Computed values

HSE06 hybrid DFT run on monoclinic ordered MgSb1.5As0.5 (Cm, #8) (remark: doubtful: it includes the strain energy of another functional's geometry) finished: ΔH_mix relative to MgSb2 (Cmce) and MgAs2 (Cmce) = 8.986 meV atom⁻¹